| Formula | Space group | Theory | Result |
|---|---|---|---|
| LaLu3O6 | #31 | MACE-MPA-0+D3(BJ) (machine-learned potential) | energy of formation -3.77 eV per atom |
| TaPt2 | #139 | LAK | density of states within about 0.4 eV of the Fermi level 0.342 states/eV per atom |